First-principles data

| compound | case | theory | remark | adsorption energy per adsorbate averaged over the adlayer, 0.8 per square nanometre, negative if bound [eV] |
|---|---|---|---|---|
| NO adsorbed on Si-terminated tetragonal MoSi$_{2}$(112) | 1.24 nm² cell | rev-vdW-DF2 | not checked against measurements | -2.53 |